Relaxed structures from a DFT study of an adatom of As on free-standing monolayer 2H-WS2

They can include metastable forms and reference structures, such as a clean host or a free molecule. Learned potentials proposed many of the starting structures, and made any amorphous part.

A slab (AsS72W36, charge +2, net moment 1 μB), relaxed in r2SCAN+rVV10:
109
Lattice="19.0199 0 0 -9.5099 16.4717 0 0 0 19" pbc="T T F"
S 6.344 1.833 7.127
S 9.515 1.832 7.116
S 12.686 1.835 7.128
S 4.76 4.577 7.127
S 7.932 4.579 7.114
S 11.101 4.579 7.118
S 14.269 4.575 7.139
S -3.17 7.315 7.138
S -0.003 7.304 7.144
S 3.17 7.319 7.126
S 6.345 7.324 7.116
S 9.517 7.324 7.118
S 12.683 7.322 7.128
S -4.76 10.068 7.138
S -1.591 10.062 7.132
S 1.582 10.062 7.123
S 4.759 10.068 7.119
S 7.933 10.068 7.128
S 11.097 10.069 7.139
S -3.186 12.816 7.143
S -0.005 12.81 7.123
S 3.174 12.813 7.122
S 6.352 12.817 7.139
S -1.586 15.557 7.125
S 1.589 15.558 7.119
S 4.766 15.563 7.139
S 0.001 1.817 7.23
S 3.174 1.832 7.152
S 15.856 1.836 7.154
S -1.589 4.553 7.167
S 1.587 4.566 7.158
S -6.361 12.818 7.167
S 9.518 12.813 7.154
S -7.935 15.563 7.23
S -4.762 15.562 7.158
S 7.95 15.57 7.187
W 3.203 0.036 8.743
W 6.354 0.007 8.7
W 9.514 0.003 8.683
W 12.676 0.003 8.691
W 15.839 0.012 8.724
W 11.095 2.749 8.684
W 14.254 2.749 8.71
W 1.633 2.755 8.743
W 4.778 2.758 8.704
W 7.935 2.751 8.682
W 0.002 5.483 8.723
W 3.183 5.498 8.7
W 6.351 5.496 8.682
W 9.514 5.492 8.68
W 12.678 5.492 8.693
W 15.843 5.493 8.713
W -1.587 8.234 8.7
W 1.587 8.235 8.692
W 4.76 8.237 8.683
W 7.929 8.233 8.684
W 11.096 8.232 8.693
W 14.263 8.234 8.698
W -3.172 10.979 8.7
W -0.001 10.98 8.688
W 3.171 10.98 8.683
W 6.341 10.976 8.691
W 9.508 10.969 8.71
W 12.68 10.973 8.713
W -4.76 13.731 8.723
W -1.584 13.728 8.692
W 1.585 13.727 8.683
W 4.753 13.725 8.695
W 7.93 13.71 8.723
W 17.395 2.744 8.753
W 11.074 13.692 8.752
W 9.496 16.463 8.788
S 9.515 1.833 10.247
S 7.935 4.58 10.246
S 6.345 7.322 10.247
S 4.753 10.063 10.249
S 3.164 12.807 10.25
S 1.581 15.555 10.249
S 6.369 1.842 10.259
S 12.66 1.83 10.258
S 15.805 1.833 10.301
S 0.038 1.927 10.334
S 3.227 1.863 10.304
S -1.602 4.599 10.291
S 1.613 4.61 10.285
S 4.78 4.594 10.259
S 11.09 4.577 10.25
S 14.248 4.583 10.27
S -3.174 7.329 10.267
S 0.004 7.33 10.266
S 3.181 7.333 10.255
S 9.509 7.315 10.25
S 12.676 7.318 10.259
S 7.916 10.048 10.258
S 11.094 10.047 10.27
S -4.749 10.057 10.267
S -1.581 10.068 10.259
S 1.587 10.068 10.251
S -6.327 12.784 10.291
S -3.16 12.809 10.266
S 0.004 12.811 10.251
S 6.324 12.792 10.265
S 9.49 12.77 10.301
S -7.821 15.54 10.334
S 7.853 15.514 10.299
S -4.711 15.562 10.285
S -1.568 15.559 10.255
S 4.731 15.551 10.265
As 0.529 0.305 11.886

A slab (AsS72W36, charge +2, net moment 3 μB), relaxed in r2SCAN+rVV10:
109
Lattice="19.0199 0 0 -9.5099 16.4717 0 0 0 19" pbc="T T F"
S -0.004 1.831 6.839
S 3.174 1.831 6.839
S 6.339 1.829 6.837
S 9.51 1.83 6.831
S 12.681 1.83 6.831
S 15.851 1.829 6.836
S -1.586 4.573 6.834
S 1.585 4.569 6.838
S 4.757 4.573 6.835
S 7.926 4.573 6.831
S 11.095 4.574 6.83
S 14.265 4.574 6.831
S -3.172 7.32 6.831
S -0.001 7.318 6.832
S 3.171 7.317 6.832
S 6.341 7.318 6.832
S 9.511 7.319 6.831
S 12.679 7.32 6.831
S -4.758 10.065 6.834
S -1.588 10.067 6.832
S 1.585 10.066 6.831
S 4.758 10.066 6.832
S 7.927 10.064 6.834
S 11.095 10.066 6.836
S -6.341 12.807 6.839
S -3.175 12.814 6.837
S -0.002 12.814 6.832
S 3.172 12.813 6.832
S 6.345 12.813 6.837
S 9.51 12.805 6.839
S -4.752 15.558 6.839
S -1.586 15.559 6.834
S 1.585 15.558 6.831
S 4.756 15.558 6.834
S 7.922 15.558 6.838
S -7.925 15.555 6.881
W 3.202 0.018 8.41
W 6.346 0 8.402
W 9.511 0.002 8.393
W 12.679 0.001 8.393
W 15.845 0.001 8.401
W 18.988 0.018 8.409
W 1.585 2.741 8.405
W 4.759 2.749 8.402
W 7.928 2.745 8.395
W 11.096 2.745 8.391
W 14.263 2.746 8.394
W 17.431 2.749 8.402
W -0.002 5.49 8.395
W 3.172 5.488 8.396
W 6.343 5.489 8.394
W 9.511 5.489 8.392
W 12.679 5.489 8.391
W 15.848 5.49 8.393
W -1.587 8.235 8.392
W 1.586 8.234 8.391
W 4.757 8.235 8.392
W 7.926 8.232 8.393
W 11.095 8.232 8.394
W 14.263 8.233 8.393
W -3.172 10.98 8.395
W -0.001 10.982 8.391
W 3.171 10.981 8.391
W 6.342 10.979 8.395
W 9.508 10.974 8.401
W 12.681 10.975 8.401
W -4.758 13.727 8.403
W -1.586 13.728 8.395
W 1.585 13.728 8.392
W 4.755 13.728 8.395
W 7.928 13.727 8.403
W 11.094 13.688 8.41
S 1.585 10.066 9.95
S -7.924 15.555 9.919
S -0.008 1.846 9.972
S 3.178 1.846 9.972
S 6.348 1.834 9.962
S 9.513 1.831 9.955
S 12.678 1.831 9.954
S 15.842 1.834 9.961
S -1.589 4.582 9.958
S 1.584 4.578 9.959
S 4.759 4.581 9.959
S 7.928 4.576 9.955
S 11.096 4.574 9.952
S 14.263 4.576 9.954
S -3.171 7.32 9.953
S 0 7.322 9.953
S 3.17 7.321 9.953
S 6.34 7.319 9.953
S 9.51 7.316 9.954
S 12.68 7.317 9.954
S -4.752 10.059 9.958
S -1.585 10.065 9.953
S 4.755 10.065 9.952
S 7.921 10.058 9.958
S 11.094 10.056 9.961
S -6.33 12.795 9.971
S -3.168 12.809 9.958
S 0.001 12.811 9.953
S 3.169 12.811 9.952
S 6.337 12.809 9.957
S 9.499 12.795 9.971
S -4.737 15.554 9.971
S -1.577 15.556 9.958
S 1.585 15.557 9.953
S 4.748 15.556 9.958
S 7.906 15.554 9.971
As -7.929 15.565 12.17

A slab (AsS72W36, net moment 1 μB), relaxed in r2SCAN+rVV10:
109
Lattice="19.0199 0 0 -9.5099 16.4717 0 0 0 19" pbc="T T F"
S 0.006 1.832 6.89
S 3.176 1.83 6.871
S 6.343 1.828 6.876
S 9.51 1.829 6.876
S 12.677 1.828 6.872
S 15.839 1.827 6.859
S -1.586 4.589 6.855
S 1.589 4.579 6.871
S 4.755 4.575 6.877
S 7.925 4.575 6.875
S 11.094 4.575 6.873
S 14.264 4.576 6.87
S -3.17 7.325 6.872
S 0.002 7.32 6.877
S 3.17 7.323 6.876
S 6.339 7.32 6.875
S 9.509 7.32 6.874
S 12.68 7.322 6.872
S -4.754 10.067 6.874
S -1.584 10.067 6.876
S 1.585 10.066 6.878
S 4.754 10.066 6.877
S 7.924 10.065 6.874
S 11.095 10.065 6.873
S -6.337 12.809 6.873
S -3.168 12.812 6.876
S 0.001 12.811 6.878
S 3.17 12.811 6.877
S 6.338 12.809 6.874
S 9.511 12.81 6.873
S -7.915 15.549 6.859
S 7.918 15.549 6.862
S -4.754 15.557 6.878
S -1.584 15.556 6.877
S 1.586 15.555 6.876
S 4.756 15.556 6.875
W 3.164 0 8.437
W 6.342 0 8.44
W 9.511 -0.001 8.44
W 12.681 0.001 8.437
W 15.856 0.003 8.431
W 4.758 2.741 8.438
W 7.926 2.745 8.438
W 11.095 2.745 8.436
W 14.264 2.744 8.431
W 1.608 2.756 8.44
W 17.412 2.768 8.414
W -3.167 5.492 8.431
W -0.003 5.484 8.436
W 3.169 5.494 8.438
W 6.341 5.49 8.438
W 9.51 5.49 8.436
W 12.679 5.491 8.434
W -4.755 8.236 8.436
W -1.586 8.236 8.437
W 1.586 8.236 8.44
W 4.755 8.236 8.439
W 7.925 8.236 8.437
W 11.095 8.235 8.436
W -6.34 10.98 8.436
W -3.169 10.981 8.439
W 0 10.981 8.441
W 3.17 10.981 8.44
W 6.34 10.98 8.438
W 9.51 10.98 8.436
W -7.921 13.728 8.433
W -4.755 13.725 8.438
W -1.584 13.726 8.44
W 1.586 13.726 8.44
W 4.756 13.726 8.438
W 7.923 13.726 8.434
W 9.519 16.441 8.418
S -0.008 1.828 9.976
S 3.176 1.828 10.005
S 6.343 1.829 10.003
S 9.512 1.831 10.001
S 12.681 1.832 9.998
S 15.853 1.837 9.993
S -1.588 4.569 9.997
S 1.587 4.58 10.005
S 4.756 4.575 10
S 7.926 4.576 10.001
S 11.096 4.576 9.998
S 14.266 4.575 9.994
S -3.171 7.319 9.997
S -0.002 7.316 9.999
S 3.171 7.322 10.003
S 6.341 7.32 10.001
S 9.511 7.321 9.999
S 12.68 7.32 9.998
S -4.755 10.065 10
S -1.585 10.065 10.002
S 1.585 10.065 10.004
S 4.756 10.066 10.002
S 7.926 10.066 10
S 11.095 10.065 9.999
S -6.341 12.81 9.999
S -3.171 12.811 10.002
S 0.001 12.811 10.003
S 3.172 12.812 10.003
S 6.341 12.811 10
S 9.511 12.811 9.996
S -7.93 15.556 9.999
S -4.758 15.556 10
S -1.584 15.556 10.003
S 1.588 15.557 10.002
S 4.762 15.56 9.997
S 7.931 15.556 9.995
As 0.071 1.872 12.145

A slab (AsS72W36, charge +1, net moment 2 μB), relaxed in r2SCAN+rVV10:
109
Lattice="19.0199 0 0 -9.5099 16.4717 0 0 0 19" pbc="T T F"
S 9.51 1.83 6.848
S 7.926 4.576 6.847
S 11.094 4.576 6.847
S 6.342 7.32 6.847
S 9.51 7.32 6.847
S 12.679 7.32 6.847
S -4.755 10.065 6.848
S -1.585 10.065 6.848
S 1.586 10.065 6.848
S 4.756 10.065 6.848
S 7.926 10.064 6.847
S 11.095 10.064 6.848
S -3.171 12.811 6.848
S 0 12.811 6.847
S 3.171 12.811 6.848
S -1.585 15.557 6.848
S 1.586 15.557 6.848
S 0 1.829 6.889
S 3.178 1.831 6.852
S 6.342 1.831 6.85
S 12.678 1.831 6.85
S 15.843 1.831 6.852
S -1.59 4.58 6.852
S 1.591 4.58 6.852
S 4.757 4.576 6.852
S 14.263 4.576 6.852
S -3.172 7.321 6.85
S 0 7.318 6.853
S 3.173 7.321 6.85
S -6.34 12.808 6.85
S 6.34 12.808 6.85
S 9.51 12.808 6.852
S -7.922 15.548 6.852
S 7.923 15.548 6.852
S -4.757 15.557 6.854
S 4.757 15.557 6.853
W 3.169 0 8.419
W 6.342 0.001 8.413
W 9.51 0 8.411
W 12.678 0.001 8.413
W 15.852 0 8.419
W 4.763 2.746 8.418
W 7.927 2.747 8.412
W 11.093 2.747 8.412
W 14.258 2.746 8.418
W 1.62 2.765 8.419
W 17.4 2.765 8.419
W -3.175 5.496 8.417
W 0 5.488 8.419
W 3.175 5.496 8.417
W 6.344 5.492 8.413
W 9.51 5.491 8.411
W 12.677 5.492 8.413
W -1.587 8.236 8.413
W 1.587 8.236 8.413
W 4.758 8.236 8.412
W 7.926 8.235 8.411
W 11.094 8.235 8.411
W 14.262 8.236 8.412
W -3.17 10.98 8.411
W 0 10.98 8.411
W 3.171 10.98 8.411
W 6.341 10.978 8.412
W 9.51 10.977 8.413
W 12.679 10.978 8.412
W -7.922 13.719 8.418
W -4.755 13.724 8.413
W -1.585 13.726 8.411
W 1.585 13.726 8.411
W 4.755 13.724 8.413
W 7.923 13.719 8.418
W 9.51 16.431 8.419
S 0 1.829 9.919
S 3.188 1.828 9.986
S 6.349 1.83 9.978
S 9.51 1.83 9.975
S 12.672 1.83 9.978
S 15.832 1.828 9.985
S -1.593 4.591 9.985
S 1.593 4.591 9.985
S 4.763 4.58 9.979
S 7.928 4.576 9.976
S 11.092 4.576 9.976
S 14.257 4.579 9.979
S -3.174 7.327 9.977
S 0 7.324 9.977
S 3.174 7.327 9.977
S 6.343 7.322 9.976
S 9.51 7.32 9.974
S 12.677 7.322 9.976
S -4.755 10.065 9.975
S -1.585 10.067 9.975
S 1.585 10.067 9.975
S 4.755 10.065 9.975
S 7.925 10.062 9.976
S 11.095 10.062 9.976
S -6.336 12.803 9.978
S -3.168 12.81 9.975
S 0 12.811 9.973
S 3.169 12.81 9.975
S 6.336 12.803 9.978
S 9.51 12.801 9.979
S -7.915 15.541 9.986
S 7.915 15.541 9.986
S -4.751 15.554 9.977
S -1.583 15.555 9.975
S 1.584 15.555 9.975
S 4.752 15.554 9.977
As 0.001 1.83 12.153

A slab (AsS72W36, charge +1), relaxed in r2SCAN+rVV10:
109
Lattice="19.0199 0 0 -9.5099 16.4717 0 0 0 19" pbc="T T F"
S 9.501 1.831 7.045
S 12.668 1.827 7.041
S 15.84 1.836 7.044
S 11.084 4.582 7.043
S 14.261 4.588 7.041
S 12.674 7.328 7.045
S -4.752 10.064 7.046
S -6.34 12.805 7.042
S -3.162 12.806 7.044
S -7.925 15.556 7.04
S -4.75 15.559 7.042
S -1.582 15.555 7.046
S 0.006 1.834 7.111
S 3.162 1.847 7.074
S 6.333 1.838 7.056
S -1.578 4.579 7.072
S 1.591 4.556 7.104
S 4.747 4.58 7.081
S 7.914 4.582 7.058
S -3.164 7.323 7.055
S 0.01 7.307 7.083
S 3.172 7.315 7.089
S 6.334 7.324 7.077
S 9.499 7.327 7.058
S -1.574 10.059 7.059
S 1.596 10.059 7.079
S 4.761 10.067 7.089
S 7.917 10.07 7.081
S 11.085 10.068 7.057
S 0.012 12.805 7.059
S 3.187 12.809 7.083
S 6.359 12.816 7.104
S 9.491 12.81 7.074
S 4.755 15.548 7.072
S 7.924 15.55 7.111
S 1.586 15.55 7.055
W 6.344 0 8.61
W 9.508 0.001 8.611
W 12.673 0.004 8.619
W 15.826 0.037 8.631
W 4.76 2.744 8.638
W 7.924 2.747 8.616
W 11.085 2.749 8.604
W 17.391 2.747 8.631
W 14.243 2.758 8.602
W 6.34 5.491 8.637
W 9.506 5.493 8.616
W 12.671 5.496 8.604
W 15.843 5.495 8.619
W -4.757 8.237 8.611
W -1.585 8.233 8.628
W 1.587 8.233 8.647
W 4.757 8.235 8.649
W 7.924 8.236 8.637
W 11.092 8.236 8.616
W -6.338 10.978 8.61
W -3.167 10.979 8.611
W 0.003 10.979 8.629
W 3.174 10.981 8.647
W 9.513 10.978 8.638
W -7.919 13.721 8.611
W -4.75 13.723 8.602
W -1.582 13.725 8.611
W 1.587 13.727 8.628
W -9.477 16.452 8.628
W -6.332 16.469 8.611
W 1.607 2.732 8.676
W -0.001 5.48 8.654
W 3.172 5.488 8.658
W 6.343 10.98 8.658
W 4.763 13.732 8.654
W 7.947 13.714 8.676
S -0.067 1.817 10.237
S 3.198 1.807 10.208
S 6.353 1.821 10.184
S 9.509 1.832 10.174
S 12.663 1.842 10.171
S 15.798 1.86 10.182
S -1.61 4.58 10.198
S 1.59 4.578 10.224
S 4.766 4.57 10.209
S 7.932 4.572 10.187
S 11.092 4.577 10.171
S 14.246 4.584 10.171
S -3.18 7.324 10.182
S -0.008 7.322 10.205
S 3.172 7.323 10.215
S 6.346 7.317 10.205
S 9.517 7.316 10.187
S 12.678 7.32 10.174
S -4.753 10.066 10.174
S -1.59 10.068 10.185
S 1.58 10.069 10.204
S 4.754 10.063 10.215
S 7.935 10.059 10.209
S 11.109 10.059 10.184
S -6.328 12.807 10.17
S -3.169 12.811 10.17
S -0.004 12.814 10.185
S 3.165 12.817 10.205
S 6.34 12.806 10.224
S 9.543 12.799 10.209
S -7.889 15.536 10.168
S -4.745 15.548 10.17
S -1.584 15.555 10.173
S 1.577 15.564 10.182
S 4.738 15.576 10.198
S 7.903 15.622 10.237
As 18.215 0.466 11.96

A slab (AsS72W36, charge +1, net moment 2 μB), relaxed in HSE06:
109
Lattice="18.9535 0 0 -9.4768 16.4142 0 0 0 19" pbc="T T F"
S 3.164 1.826 6.847
S 6.319 1.825 6.84
S 9.477 1.825 6.836
S 12.635 1.825 6.84
S 15.79 1.827 6.847
S -1.584 4.563 6.847
S 1.585 4.563 6.847
S 4.739 4.56 6.843
S 7.898 4.56 6.836
S 11.056 4.561 6.836
S 14.214 4.56 6.843
S -3.161 7.296 6.84
S 0 7.292 6.844
S 3.161 7.295 6.84
S 6.319 7.295 6.836
S 9.477 7.295 6.835
S 12.635 7.295 6.836
S -4.739 10.031 6.836
S -1.58 10.03 6.837
S 1.58 10.03 6.837
S 4.739 10.031 6.836
S 7.898 10.03 6.836
S 11.055 10.03 6.836
S -6.319 12.765 6.84
S -3.16 12.767 6.837
S 0 12.767 6.835
S 3.16 12.767 6.837
S 6.319 12.765 6.84
S 9.477 12.765 6.843
S -7.897 15.496 6.847
S -4.741 15.504 6.844
S -1.58 15.503 6.836
S 1.581 15.503 6.837
S 4.742 15.504 6.844
S 7.897 15.497 6.847
S 0 1.824 6.888
W 3.158 0 8.408
W 6.32 0.001 8.398
W 9.477 0 8.395
W 12.634 0.001 8.398
W 15.796 0.001 8.408
W 4.746 2.737 8.405
W 7.9 2.737 8.396
W 11.054 2.737 8.396
W 14.207 2.737 8.405
W 1.613 2.754 8.414
W 17.342 2.755 8.414
W -3.164 5.478 8.405
W 0 5.471 8.408
W 3.164 5.478 8.405
W 6.321 5.473 8.398
W 9.477 5.472 8.394
W 12.632 5.473 8.398
W -1.581 8.209 8.399
W 1.581 8.208 8.398
W 4.741 8.208 8.396
W 7.898 8.207 8.395
W 11.055 8.207 8.395
W 14.212 8.208 8.396
W -3.159 10.943 8.395
W 0 10.943 8.394
W 3.159 10.943 8.395
W 6.318 10.94 8.396
W 9.477 10.939 8.398
W 12.635 10.94 8.396
W -7.894 13.671 8.405
W -4.738 13.676 8.398
W -1.579 13.679 8.394
W 1.58 13.679 8.394
W 4.738 13.677 8.398
W 7.894 13.671 8.405
W 9.477 16.376 8.414
S 0 1.824 9.915
S 3.181 1.821 9.97
S 6.328 1.823 9.958
S 9.477 1.823 9.954
S 12.626 1.823 9.958
S 15.773 1.822 9.97
S -1.588 4.58 9.97
S 1.589 4.579 9.97
S 4.748 4.565 9.961
S 7.901 4.561 9.955
S 11.053 4.561 9.955
S 14.206 4.565 9.961
S -3.164 7.304 9.959
S 0 7.302 9.959
S 3.163 7.304 9.958
S 6.321 7.297 9.955
S 9.477 7.295 9.953
S 12.632 7.297 9.955
S -4.738 10.031 9.954
S -1.579 10.034 9.954
S 1.579 10.034 9.954
S 4.738 10.031 9.954
S 7.897 10.027 9.955
S 11.056 10.027 9.955
S -6.312 12.758 9.959
S -3.156 12.765 9.954
S 0 12.767 9.952
S 3.157 12.765 9.954
S 6.312 12.758 9.958
S 9.477 12.756 9.961
S -7.884 15.484 9.97
S -4.732 15.499 9.959
S -1.577 15.501 9.954
S 1.577 15.501 9.954
S 4.733 15.499 9.959
S 7.885 15.485 9.97
As 0.009 1.813 12.165

A slab (AsS72W36, net moment 1 μB), relaxed in HSE06:
109
Lattice="18.9535 0 0 -9.4768 16.4142 0 0 0 19" pbc="T T F"
S 0.006 1.826 6.884
S 3.163 1.824 6.864
S 6.32 1.823 6.866
S 9.477 1.823 6.866
S 12.633 1.823 6.863
S 15.785 1.82 6.854
S -1.58 4.572 6.851
S 1.582 4.562 6.865
S 4.737 4.558 6.868
S 7.897 4.559 6.864
S 11.056 4.559 6.863
S 14.215 4.56 6.862
S -3.159 7.299 6.864
S 0.001 7.295 6.868
S 3.159 7.297 6.867
S 6.317 7.295 6.865
S 9.476 7.295 6.863
S 12.636 7.296 6.863
S -4.737 10.032 6.865
S -1.579 10.032 6.867
S 1.579 10.031 6.868
S 4.737 10.031 6.866
S 7.896 10.031 6.864
S 11.056 10.031 6.863
S -6.315 12.765 6.865
S -3.158 12.767 6.867
S 0 12.767 6.868
S 3.159 12.766 6.867
S 6.316 12.765 6.865
S 9.477 12.767 6.864
S -7.889 15.496 6.854
S -4.738 15.503 6.869
S -1.579 15.502 6.867
S 1.58 15.502 6.866
S 4.739 15.502 6.866
S 7.891 15.496 6.857
W 3.154 0 8.425
W 6.319 0 8.426
W 9.477 0 8.425
W 12.636 0.001 8.423
W 15.799 0.003 8.42
W 1.6 2.745 8.43
W 4.741 2.732 8.425
W 7.898 2.736 8.424
W 11.056 2.736 8.422
W 14.214 2.735 8.419
W 17.353 2.756 8.405
W -3.156 5.473 8.419
W -0.003 5.467 8.424
W 3.158 5.475 8.425
W 6.318 5.472 8.423
W 9.477 5.471 8.421
W 12.635 5.472 8.42
W -4.739 8.207 8.422
W -1.58 8.208 8.424
W 1.58 8.207 8.426
W 4.739 8.207 8.424
W 7.897 8.207 8.422
W 11.056 8.207 8.421
W -6.318 10.942 8.422
W -3.159 10.943 8.424
W 0 10.943 8.426
W 3.158 10.943 8.426
W 6.318 10.942 8.423
W 9.477 10.942 8.421
W -7.894 13.68 8.421
W -4.738 13.677 8.425
W -1.579 13.679 8.426
W 1.58 13.679 8.425
W 4.739 13.678 8.424
W 7.895 13.678 8.421
W 9.485 16.388 8.411
S -0.008 1.821 9.964
S 3.166 1.822 9.988
S 6.321 1.824 9.984
S 9.478 1.825 9.981
S 12.636 1.825 9.98
S 15.797 1.83 9.978
S -1.582 4.554 9.981
S 1.582 4.566 9.987
S 4.74 4.56 9.982
S 7.898 4.56 9.981
S 11.057 4.561 9.979
S 14.215 4.56 9.977
S -3.16 7.295 9.98
S -0.002 7.292 9.982
S 3.16 7.297 9.984
S 6.319 7.295 9.981
S 9.477 7.295 9.979
S 12.635 7.295 9.979
S -4.739 10.03 9.981
S -1.58 10.031 9.983
S 1.579 10.031 9.984
S 4.739 10.031 9.982
S 7.898 10.031 9.98
S 11.056 10.03 9.98
S -6.318 12.765 9.981
S -3.159 12.766 9.983
S 0.001 12.767 9.984
S 3.16 12.767 9.984
S 6.318 12.766 9.982
S 9.477 12.766 9.979
S -7.901 15.502 9.984
S -4.74 15.502 9.982
S -1.579 15.502 9.984
S 1.581 15.503 9.983
S 4.743 15.505 9.979
S 7.901 15.5 9.98
As 0.072 1.856 12.149

A slab (AsS72W36, net moment 3 μB), relaxed in HSE06:
109
Lattice="18.9535 0 0 -9.4768 16.4142 0 0 0 19" pbc="T T F"
S 0 1.824 6.145
S 3.159 1.824 6.145
S 6.318 1.824 6.144
S 9.477 1.824 6.144
S 12.636 1.824 6.144
S 15.795 1.823 6.145
S -1.579 4.559 6.145
S 1.58 4.559 6.145
S 4.739 4.559 6.144
S 7.898 4.56 6.144
S 11.057 4.559 6.144
S 14.216 4.559 6.144
S -3.158 7.295 6.144
S 0 7.295 6.144
S 3.159 7.295 6.144
S 6.318 7.295 6.144
S 9.477 7.295 6.144
S 12.636 7.295 6.144
S -4.738 10.031 6.144
S -1.579 10.031 6.144
S 1.58 10.031 6.144
S 4.739 10.031 6.144
S 7.898 10.031 6.144
S 11.057 10.031 6.144
S -6.318 12.767 6.144
S -3.159 12.767 6.144
S 0 12.767 6.144
S 3.159 12.767 6.144
S 6.318 12.767 6.144
S 9.477 12.767 6.144
S -7.898 15.503 6.145
S -4.738 15.502 6.144
S -1.579 15.502 6.144
S 1.58 15.502 6.144
S 4.739 15.503 6.145
S 7.897 15.503 6.145
W 0 0 7.704
W 3.159 0 7.703
W 6.318 0 7.702
W 9.477 0 7.702
W 12.636 0 7.703
W 15.795 0 7.704
W -1.579 2.735 7.704
W 1.58 2.736 7.703
W 4.739 2.736 7.702
W 7.898 2.736 7.702
W 11.056 2.736 7.702
W 14.215 2.736 7.703
W -3.159 5.471 7.703
W 0 5.471 7.703
W 3.159 5.472 7.702
W 6.318 5.471 7.702
W 9.477 5.471 7.702
W 12.636 5.471 7.702
W -4.738 8.207 7.702
W -1.579 8.207 7.702
W 1.58 8.207 7.702
W 4.739 8.207 7.702
W 7.898 8.207 7.702
W 11.057 8.207 7.702
W -6.317 10.943 7.702
W -3.159 10.943 7.702
W 0 10.943 7.702
W 3.159 10.943 7.702
W 6.318 10.943 7.702
W 9.477 10.943 7.702
W -7.897 13.679 7.703
W -4.738 13.679 7.702
W -1.579 13.679 7.702
W 1.58 13.678 7.702
W 4.739 13.679 7.703
W 7.898 13.678 7.703
S 0.001 1.824 9.261
S 3.16 1.824 9.261
S 6.318 1.824 9.26
S 9.477 1.824 9.26
S 12.636 1.824 9.261
S 15.794 1.824 9.261
S -1.579 4.56 9.261
S 1.58 4.56 9.261
S 4.739 4.56 9.26
S 7.898 4.56 9.26
S 11.056 4.56 9.26
S 14.215 4.56 9.261
S -3.159 7.295 9.261
S 0.001 7.295 9.261
S 3.159 7.295 9.26
S 6.318 7.295 9.26
S 9.477 7.295 9.26
S 12.636 7.295 9.26
S -4.738 10.031 9.26
S -1.579 10.031 9.26
S 1.58 10.031 9.26
S 4.739 10.031 9.26
S 7.898 10.031 9.26
S 11.057 10.031 9.26
S -6.317 12.767 9.261
S -3.159 12.767 9.26
S 0 12.767 9.26
S 3.159 12.766 9.26
S 6.318 12.766 9.261
S 9.477 12.766 9.261
S -7.897 15.502 9.261
S -4.738 15.502 9.261
S -1.579 15.502 9.26
S 1.579 15.502 9.26
S 4.738 15.502 9.261
S 7.897 15.502 9.261
As 17.363 0.911 12.856

A slab (AsS72W36, charge +2, net moment 1 μB), relaxed in HSE06:
109
Lattice="18.9535 0 0 -9.4768 16.4142 0 0 0 19" pbc="T T F"
S 3.164 1.826 6.834
S 6.316 1.822 6.821
S 9.476 1.827 6.816
S 12.64 1.824 6.821
S 15.792 1.824 6.834
S -1.579 4.559 6.832
S 1.582 4.557 6.832
S 4.737 4.561 6.826
S 7.901 4.559 6.817
S 11.055 4.557 6.817
S 14.215 4.561 6.826
S -3.161 7.291 6.821
S -0.001 7.291 6.827
S 3.164 7.293 6.822
S 6.317 7.291 6.816
S 9.476 7.298 6.814
S 12.639 7.294 6.816
S -4.74 10.033 6.816
S -1.576 10.028 6.817
S 1.579 10.026 6.816
S 4.738 10.033 6.816
S 7.902 10.03 6.816
S 11.054 10.028 6.817
S -6.316 12.766 6.822
S -3.162 12.764 6.816
S -0.001 12.769 6.815
S 3.165 12.766 6.816
S 6.319 12.764 6.823
S 9.476 12.77 6.824
S -7.9 15.496 6.833
S -4.744 15.507 6.825
S -1.577 15.503 6.817
S 1.58 15.5 6.817
S 4.743 15.507 6.826
S 7.902 15.498 6.833
S 0 1.825 6.878
W 9.478 0.005 8.376
W 12.631 0 8.38
W 4.748 2.74 8.389
W 7.896 2.735 8.378
W 11.058 2.733 8.378
W 14.209 2.738 8.389
W 1.612 2.752 8.405
W 17.341 2.753 8.404
W -3.159 5.474 8.389
W 0.002 5.471 8.394
W 3.159 5.475 8.389
W 6.324 5.47 8.379
W 9.479 5.476 8.375
W 12.629 5.472 8.379
W -4.739 8.211 8.378
W -1.585 8.207 8.381
W 1.585 8.206 8.381
W 4.743 8.211 8.378
W 7.895 8.205 8.375
W 11.059 8.203 8.375
W -3.156 10.939 8.376
W 0.002 10.946 8.375
W 3.156 10.941 8.376
W 6.321 10.936 8.378
W 9.478 10.944 8.379
W 12.633 10.938 8.378
W -7.893 13.669 8.389
W -4.736 13.681 8.38
W -1.583 13.676 8.375
W 1.584 13.674 8.375
W 4.739 13.68 8.381
W 7.894 13.672 8.389
W -6.32 16.412 8.394
W -3.155 16.412 8.38
W 6.322 16.411 8.394
W 9.478 16.38 8.404
S -0.001 1.826 9.917
S 6.328 1.82 9.943
S 9.476 1.826 9.937
S 12.628 1.822 9.943
S 4.748 4.567 9.945
S 7.905 4.56 9.937
S 11.052 4.558 9.937
S 14.205 4.567 9.945
S -3.165 7.302 9.943
S -0.001 7.306 9.942
S 3.168 7.304 9.942
S 6.319 7.295 9.938
S 9.476 7.298 9.936
S 12.637 7.297 9.938
S -4.738 10.033 9.937
S -1.575 10.033 9.937
S 1.578 10.031 9.937
S 4.737 10.034 9.937
S 7.901 10.026 9.937
S 11.055 10.024 9.937
S -6.308 12.757 9.941
S -3.158 12.762 9.937
S -0.001 12.769 9.934
S 3.16 12.764 9.937
S 6.311 12.755 9.941
S 9.476 12.757 9.946
S -4.731 15.5 9.944
S -1.573 15.5 9.936
S 1.576 15.497 9.936
S 4.73 15.5 9.943
S 3.186 1.82 9.957
S 15.771 1.818 9.957
S -1.585 4.58 9.959
S 1.588 4.578 9.959
S -7.885 15.481 9.958
S 7.887 15.483 9.959
As -0.009 1.835 12.186
